DFT results

Calculations on Cs3RbH4 (Pm-3m) with PW91 (remark: doubtful: it includes the strain energy of another functional's geometry) yield an energy of mixing from RbH and CsH in the Fm-3m structure of 7.474 meV/atom.
With optB88-vdW, we obtain for ordered Cs$_{0.5}$Rb$_{0.5}$H (P4/mmm, no. 123) an energy of mixing from RbH and CsH in the Fm-3m structure of 14.33 meV/atom.